Calculated properties

Compound & System & Method & Remark & Result \\
\hline
amorphous Ga-Zn oxide (Ga:Zn = 2:1) & O atom (neighbours Ga at 1.88 Å (which has 4 O), Ga at 1.88 Å (4 O), Ga at 2.03 Å (5 O); 3.34 Å from the defect) at an O vacancy (charge 0; the missing O was bonded to 2 Ga and 2 Zn; nearest metals Zn at 2.1 Å, Ga at 2.2 Å, Ga at 2.2 Å, Zn at 2.3 Å and Ga at 3.5 Å) & LAK ΔSCF on r2SCAN geometries & not checked against measurements; a learned potential made the glass & ΔBE(O 1s) relative to the O mean in the defect-free film 0.05 eV \\
SiO2 on Si(001) & O atom (bonded to 2 Si at 1.63 to 1.65 Å with an angle of 135°; 3.3 Å from the defect's centre; 0.2 Å into the amorphous SiO2 from the interface) at a Si dangling bond (backed by three Si, a centre of the Pb family) (charge 0; spin moment 1 μB; 1.0 Å into the Si from the interface) in a stack & HSE06 ΔSCF & atoms' shifts narrowly missed their lab check; one small model of the interface; the mean of any spin-split line & O 1s core-level shift relative to the same atom in the defect-free structure -0.10 eV \\
amorphous In-Zn oxide (In:Zn = 1:1) & O atom (of a hydroxyl; neighbours In at 2.19 Å (which has 5 O), In at 2.27 Å (6 O), In at 2.29 Å (6 O); H at 0.987 Å; 0.99 Å from the defect) at interstitial H (charge +1; as a hydroxyl; nearest metals In at 2.6 Å, In at 2.7 Å, In at 2.8 Å, Zn at 3.0 Å and In at 3.1 Å) & r2SCAN ΔSCF & a learned potential made the glass; without the cell's charged background, about 0.2 eV higher per unit of positive charge & ΔBE(O 1s) relative to the O mean in the defect-free film 1.50 eV \\
α-cristobalite SiO2(101) with 4.9 Q³ silanols/nm² & O atom (in C3H9O4Si; bonded to O and Si) of the adsorbed product of the step O-SiMe2(OMe)* + O3 → O-SiMe(OMe)(OOOMe)* (earlier: SiMe2(OMe)2 binds at O-H and loses OMe as MeOH), coverage = 0.61/nm2 & r2SCAN ΔSCF on r2SCAN+rVV10 geometries & not checked against measurements; the product may have lower forms; less sure, as electrons probably drifted into a level that the hole pulls down & O 1s binding energy shift relative to O bonded to O in gas-phase O3 -2.87 eV; screening contribution to the O 1s binding energy shift vs. O bonded to O in gaseous O3 -1.67 eV \\
bilayer of a-Al2O3 on top of a-InGaZnO4 & O atom (bonded to 1 H at 1.00 Å, 1 Ga at 1.90 Å and 1 Zn at 1.95 Å; bonded to the added H; 1.5 Å into the amorphous InGaZnO4 from the interface) at an O vacancy with added 2 H (charge +2; 1.7 Å into the amorphous InGaZnO4 from the interface) in a stack & PBEsol ΔSCF on HSE06 geometries & atoms' shifts narrowly missed their lab check; one small model of the interface & core-level shift (CLS) of O 1s from its mean binding energy inside the pristine (defect-free) amorphous InGaZnO4 1.89 eV; initial-state component of the O 1s binding-energy shift, referenced to the average peak position inside the pristine a-InGaZnO4 1.00 eV; core-hole relaxation contribution to the O 1s chemical shift vs. the defect-free a-InGaZnO4 interior average 0.89 eV \\
bare monoclinic ZrO2(-111) & O atom (bonded to C, and to Zr of the surface) of intact adsorbed acetone, coverage 0.75 per nm² & HSE06 ΔSCF on r2SCAN+rVV10 geometries & not checked against measurements; a bond of the surface opens & core-level O 1s binding-energy shift (relative to O bonded to C in gaseous acetone) -2.17 eV \\
hydroxyl-covered hexagonal La2O3(0001) bearing 10.0 OH groups per square nanometer & surface O atom (bonded to 2 H and 2 La; donating an H bond to F, donating an H bond to O; 0.1 Å above the adsorbate-free surface's top heavy atom) beside reacted HF (split into F (on La) and H (on O)), coverage = 0.83/nm2 & PBEsol ΔSCF on r2SCAN+rVV10 geometries & its lab check passed, but had no case like this; one of several forms of this termination; the surface is metastable, as it has a lower form; the substrate's O line converged slowly; other products may be lower; a little less sure, as it converged slowly & O 1s binding energy shift relative to the substrate peak 3.84 eV \\
amorphous HfO2 on amorphous SiO2 & O atom (bonded to 4 Hf at 2.06 to 2.65 Å; 2.5 Å from the defect's centre; 5.2 Å into the amorphous HfO2 from the interface) at interstitial H (charge +1; 4.0 Å into the amorphous HfO2 from the interface) in a stack & PBEsol ΔSCF on HSE06 geometries & atoms' shifts narrowly missed their lab check; one small model of the interface; includes a wider rearrangement of the stack & core-level shift (CLS) of O 1s from its mean binding energy inside the pristine (defect-free) amorphous HfO2 -0.23 eV; initial-state component of the O 1s binding-energy shift, referenced to the average peak position inside the pristine a-HfO2 -0.04 eV; core-hole relaxation contribution to the O 1s chemical shift vs. the defect-free a-HfO2 interior average -0.19 eV \\
amorphous oxide of Ga and Zn in the atomic ratio 1:1 & O atom (of a hydroxyl; neighbours Ga at 1.88 Å (which has 4 O), Ga at 1.90 Å (4 O); H at 1.003 Å; 1.0 Å from the defect) at interstitial H (charge +1; as a hydroxyl; nearest metals Ga at 2.4 Å, Ga at 2.5 Å, Zn at 2.8 Å, Zn at 2.8 Å and Ga at 3.0 Å) & r2SCAN ΔSCF & a learned potential made the glass; without the cell's charged background, about 0.2 eV higher per unit of positive charge & ΔBE(O 1s) relative to the O mean in the defect-free film 2.20 eV \\
HfO2/Si(001) interface & O atom (bonded to 3 Hf at 2.00 to 2.17 Å; 3.5 Å from the defect's centre; 2.9 Å into the amorphous HfO2 from the interface) at an O vacancy with added H (charge +3; 0.5 Å into the amorphous HfO2 from the interface) in a stack & r2SCAN ΔSCF on HSE06 geometries & atoms' shifts narrowly missed their lab check; one small model of the interface; includes a wider rearrangement of the stack; atoms move off their sites; the passivant doesn't stay bonded at the defect & core-level shift (CLS) of O 1s from its mean binding energy inside the pristine (defect-free) amorphous HfO2 0.39 eV \\
amorphous In-Ga-Zn-O (In:Ga:Zn = 1:3:6) & O atom (neighbours Ga at 1.85 Å (which has 4 O), Zn at 2.01 Å (3 O), Zn at 2.07 Å (5 O), Ga at 2.13 Å (5 O); 2.76 Å from the defect) at an O vacancy (charge 0; the missing O was bonded to 1 Ga and 3 Zn; nearest metals Zn at 1.7 Å, Zn at 1.7 Å, Zn at 1.9 Å, Ga at 2.1 Å and Ga at 3.3 Å) & r2SCAN ΔSCF & not checked against measurements; a learned potential made the glass & ΔBE(O 1s) relative to the O mean in the defect-free film 0.05 eV \\
Al2O3/Si(001) interface & O atom (bonded to 3 Al at 1.70 to 1.95 Å; 3.8 Å from the defect's centre; 2.8 Å into the amorphous Al2O3 from the interface) at interstitial H (charge -1; 0.9 Å into the Si from the interface) in a stack & PBEsol ΔSCF on HSE06 geometries & atoms' shifts narrowly missed their lab check; one small model of the interface & O 1s core-level shift relative to the same atom in the defect-free structure 1.02 eV; initial-state contribution to the O 1s core-level shift relative to the same atom without the defect 0.80 eV; core-hole screening contribution to the O 1s shift with respect to the same atom in the absence of the defect 0.22 eV \\
amorphous ZrO2 on amorphous Al2O3 & O atom (bonded to 3 Zr at 2.12 to 2.25 Å; 2.8 Å from the defect's centre; 4.2 Å into the amorphous ZrO2 from the interface) at an O vacancy (charge 0; 5.5 Å into the amorphous ZrO2 from the interface) in a stack & r2SCAN ΔSCF on HSE06 geometries & atoms' shifts narrowly missed their lab check; one small model of the interface & O 1s core-level shift relative to the same atom in the defect-free structure -0.32 eV \\
AlN (0001) face with adsorbed fluorine (F/top-layer Al atomic ratio = 0.75) & O atom (bonded to H and C, and to Al of the surface; donating an H bond to F) of intact adsorbed acetylacetone (enol), coverage = 1.00/nm2 & r2SCAN ΔSCF on r2SCAN+rVV10 geometries & not checked against measurements; the slab has an unscreened polarization field; a bond of the surface opens & O 1s core-level shift (CLS) vs. O bonded to H and C in gas-phase Hacac 1.84 eV; initial-state part of the O 1s shift (relative to O bonded to H and C in gaseous Hacac) 3.12 eV; final-state (screening) part of the O 1s shift (relative to O bonded to H and C in gaseous Hacac) -1.28 eV \\
hydroxylated wurtzite ZnO(0001) with a bridging OH density of 5.6 × 10¹⁴ cm⁻² & O atom (in CHO2; bonded to C, and to Zn of the surface; one of 2 alike) of the adsorbed product of the step OH* + HCOOH → O2CH* + H2O, coverage = 0.92/nm2 & PBEsol ΔSCF on r2SCAN+rVV10 geometries & not checked against measurements; the slab has an unscreened polarization field; the product may have lower forms & O 1s binding energy minus that of O bonded to C in gaseous HCOOH -3.33 eV \\
SiO2 on Si0.75Ge0.25(110) strained to Si & O atom (bonded to 2 Si at 1.64 Å with an angle of 123°; 2.7 Å from the defect's centre; 3.6 Å into the amorphous SiO2 from the interface) at a Si dangling bond (backed by three O) with added OH (charge 0; 4.5 Å into the amorphous SiO2 from the interface) in a stack & r2SCAN ΔSCF on HSE06 geometries & atoms' shifts narrowly missed their lab check; one small model of the interface & core-level shift (CLS) of O 1s from its mean binding energy inside the pristine (defect-free) amorphous SiO2 0.12 eV \\
amorphous In-Ga-Zn-O (In:Ga:Zn = 1:2:1) & O atom (neighbours Ga at 1.80 Å (which has 4 O), Ga at 1.83 Å (4 O), Zn at 1.94 Å (4 O)), quenched structure 5, no defects & HSE06 ΔSCF on r2SCAN geometries & not checked against measurements; a learned potential made the glass & ΔBE(O 1s) relative to the O mean in the defect-free film 0.23 eV \\
amorphous In-Ga-Zn-O (In:Ga:Zn = 10:1:1) & O atom (neighbours In at 2.00 Å (which has 5 O), In at 2.09 Å (5 O), In at 2.12 Å (6 O)), quenched structure 7, no defects & r2SCAN ΔSCF & not checked against measurements; a learned potential made the glass & ΔBE(O 1s) relative to the O mean in the defect-free film -0.23 eV \\
amorphous In-Ga-Zn oxide (In:Ga:Zn = 2:3:1) & O atom (neighbours Ga at 1.90 Å (which has 5 O), Ga at 1.98 Å (4 O), In at 2.11 Å (5 O), Zn at 2.20 Å (5 O); 2.47 Å from the defect) at an O vacancy (charge 0; the missing O was bonded to 2 In and 2 Ga; nearest metals Ga at 1.6 Å, In at 1.8 Å, In at 2.5 Å, Ga at 2.8 Å and Zn at 2.9 Å) & r2SCAN ΔSCF & not checked against measurements; a learned potential made the glass & ΔBE(O 1s) relative to the O mean in the defect-free film 0.41 eV \\
HfO2/SiO2 on Si(110) & O atom (bonded to 3 Hf at 1.99 to 2.05 Å; 2.8 Å from the defect's centre; 1.5 Å into the amorphous HfO2 from the SiO2/HfO2 interface nearest the channel's upper face) at an O vacancy (charge 0; 0.9 Å into the amorphous HfO2 from the SiO2/HfO2 interface nearest the channel's upper face) in a stack & HSE06 ΔSCF & atoms' shifts narrowly missed their lab check; one small model of the interface & O 1s core-level shift relative to the same atom in the defect-free structure -0.08 eV \\
bare Cu(111) & O atom (bonded to C and Ge, and to Cu of the surface; O-C 1.42 Å, O-Ge 2.03 Å, O-surface Cu 1.99 Å; one of 2 alike) of intact adsorbed Ge(OMe)4, coverage 1.14 per nm² & PBEsol ΔSCF on r2SCAN+rVV10 geometries & not checked against measurements; at best metastable, as a reacted form is lower & core-level O 1s binding-energy shift (relative to O bonded to C and Ge in gaseous Ge(OMe)4, after adding the adsorbate-free surface's work function) -2.51 eV \\
amorphous Ga2O3 & O atom (neighbours Ga at 1.81 Å (which has 4 O), Ga at 1.82 Å (4 O), Ga at 1.92 Å (3 O); 3.01 Å from the defect) at an O vacancy (charge 0; the missing O was bonded to 3 Ga; nearest metals Ga at 1.6 Å, Ga at 1.6 Å, Ga at 2.7 Å, Ga at 3.1 Å and Ga at 3.6 Å) & r2SCAN ΔSCF & not checked against measurements; a learned potential made the glass & ΔBE(O 1s) relative to the O mean in the defect-free film 0.01 eV \\
Al2O3/Ge(001) interface & O atom (bonded to 2 Al at 1.82 to 1.88 Å and 1 Ge at 1.86 Å; 2.0 Å from the defect's centre; 1.7 Å into the amorphous Al2O3 from the interface) at a Ge dangling bond (backed by three Ge) with added F (charge 0; 0.1 Å into the amorphous Al2O3 from the interface) in a stack & PBEsol ΔSCF on HSE06 geometries & atoms' shifts narrowly missed their lab check; one small model of the interface; includes a wider rearrangement of the stack & core-level shift (CLS) of O 1s from its mean binding energy inside the pristine (defect-free) amorphous Al2O3 -0.22 eV; initial-state component of the O 1s binding-energy shift, referenced to the average peak position inside the pristine a-Al2O3 0.73 eV; core-hole relaxation contribution to the O 1s chemical shift vs. the defect-free a-Al2O3 interior average -0.95 eV \\
clean Ir(111) & O atom (bonded to 3 Ir of the surface) of the adsorbed product of the step MoO2Cl2 → MoOCl2* + O*, coverage = 0.98/nm2 & RPBE ΔSCF on r2SCAN+rVV10 geometries & not checked against measurements; the product may have lower forms & O 1s binding energy shift relative to O bonded to Mo in gas-phase MoO2Cl2 (work function of the adsorbate-free surface added) -2.65 eV \\